- BiZrSbS5 [Cm, No. 8]: DFT-HSE06 calculated lowest direct bandgap 1.13 eV